Computed values

At the r2SCAN+rVV10 level, a 2D sheet of InGaSeTe in #186 (1 layer thick) (remark: doubtful) shows a VBM depth below vacuum of 6.13 eV. According to BEEF-vdW, the (100) facet of In4GaAsSb4 in #119 (9.0 Å thick film) has a VBM depth below vacuum of 4.76 eV. At the hybrid DFT (HSE06) level, a 2D sheet of In2SiS3 in #2 (1 layer thick) shows a VBM depth below vacuum of 5.50 eV. At the DFT (PBEsol) level, the (101) facet of AgBiOSe in #129 (3.7 Å thick film) shows a VBM depth below vacuum of 4.40 eV. At the HSEsol level, the (001) surface of KHSe3 in P-1 (18.9 Å film) shows a VBM depth below vacuum of 5.43 eV. At the HISS level, the (11-20) facet of KMnSbI6 in #149 (3.8 Å thick film) (remark: doubtful: a label or description may not fit the structure that was computed) shows a VBM depth below vacuum of 6.98 eV. At the DFT (PBEsol) level, the (010) surface of Ag2SiTe3 in Cc (19.9 Å film) shows a VBM depth below vacuum of 5.05 eV. According to DFT (r2SCAN), the (11-20) facet of beta-SrCN2 in #166 (5.9 Å thick film) has a VBM depth below vacuum of 3.72 eV. At the LAK level, the (11-20) facet of SrMg2H6 in #162 (10.2 Å thick film) (remark: doubtful: the cells may differ in a second way, such as a distortion that only some of them made, so their differences needn't come from the stated change) shows a VBM depth below vacuum of 5.73 eV. According to hybrid DFT (HSE06), the (100) surface of Ga4AlN3P2 in C2 (15.4 Å film) has a VBM depth below vacuum of 5.83 eV. At the DFT (PBEsol) level, the (010) surface of Cd2ZnS3 in Pmn21 (12.1 Å film) shows a VBM depth below vacuum of 5.91 eV. At the HISS level, the (100) facet of Pb3O4 in #55 (10.2 Å thick film) shows a VBM depth below vacuum of 7.05 eV. At the DFT (PBEsol) level, the (100) surface of In2GaAlTe4 in I-42m (16.6 Å film) (remark: doubtful: the cells may differ in a second way, such as a distortion that only some of them made, so their differences needn't come from the stated change) shows a VBM depth below vacuum of 4.93 eV. According to hybrid DFT (HSE06), the (001) facet of Ca2BN2Cl in #62 (9.0 Å thick film) has a VBM depth below vacuum of 3.49 eV. At the HSEsol level, the (100) facet of CuTa2O6 in #2 (7.3 Å thick film) (remark: not the ground state) shows a VBM depth below vacuum of 7.46 eV. According to DFT (r2SCAN), the (100) surface of Cd2Zn3S4Se in I-4m2 (7.9 Å film) has a VBM depth below vacuum of 6.08 eV. At the hybrid DFT (HSE06) level, a (11-20) film of RbBS2 (about 8 Å thick, with Na for the outermost Rb) shows a VBM depth below vacuum of 5.71 eV. According to hybrid DFT (HSE06), the (100) surface of SnGe4C in I-4m2 (3.8 Å film, hydrogen-capped) has a VBM depth below vacuum of 4.37 eV. At the HSEsol level, the (110) facet of Ca2Ni3O8 in #12 (15.0 Å thick film) shows a VBM depth below vacuum of 6.50 eV. According to TM, the (110) surface of MgAuBiTe3 in P21/m (7.8 Å film) has a VBM depth below vacuum of 4.94 eV. At the DFT (r2SCAN) level, the (010) facet of MgV2Se4 in #12 (6.8 Å thick film) shows a VBM depth below vacuum of 5.20 eV. At the TPSS level, the (010) facet of Al3PAs2 in #36 (10.3 Å thick film) shows a VBM depth below vacuum of 5.50 eV. According to hybrid DFT (HSE06), the (100) facet of Cd3Hg2S3Se2 in #5 (9.4 Å thick film) has a VBM depth below vacuum of 6.45 eV. At the PBEsol+D3 level, the (100) surface of RbSnCl3 in P21/m (16.5 Å film) shows a VBM depth below vacuum of 5.69 eV. At the mBEEF level, the (100) facet of Mg5STe4 in #119 (9.0 Å thick film) (remark: doubtful: the cells may differ in a second way, such as a distortion that only some of them made, so their differences needn't come from the stated change) shows a VBM depth below vacuum of 6.24 eV. At the hybrid DFT (HSE06) level, the (11-20) facet of Zn4SSe2Te in #160 (6.0 Å thick film) shows a VBM depth below vacuum of 6.15 eV. At the r2SCAN+D3(BJ) level, the (11-20) facet of GeHfO3 in #160 (11.5 Å thick film) shows a VBM depth below vacuum of 5.92 eV. According to DFT (PBEsol), the (010) facet of GeS2 in #43 (20.7 Å thick film) has a VBM depth below vacuum of 6.18 eV. At the PBEsol+D3(BJ) level, the (100) facet of Li2SrSnSe4 in #121 (3.5 Å thick film) shows a VBM depth below vacuum of 5.71 eV. According to vdW-DF2, the (100) facet of Y2Sc3GaN6 in #12 (20.6 Å thick film) has a VBM depth below vacuum of 3.51 eV. According to r2SCAN+D3(BJ), a sheet of WMo2Se6 in Cm (2 layers) (remark: doubtful) has a VBM depth below vacuum of 5.23 eV. At the r2SCAN+rVV10 level, the (100) surface of CaHOF in Pmn21 (10.6 Å film) shows a VBM depth below vacuum of 6.06 eV.